DFT results

| Formula | System | Method | Remark | Total electron-impact ionization cross section Q_ion(100 eV) [Å²] | Total electron-impact ionization cross section Q_ion(200 eV) [Å²] | Total electron-impact ionization cross section Q_ion(500 eV) [Å²] | Total electron-impact ionization cross section Q_ion(1000 eV) [Å²] |
|---|---|---|---|---|---|---|---|
| gaseous BCl(OH2) | name: aquachloroboron | binary-encounter-Bethe (BEB) theory on Hartree-Fock orbitals with an ωB97M-V threshold | not checked against measurements | 6.94 | 5.57 | 3.30 | 2.01 |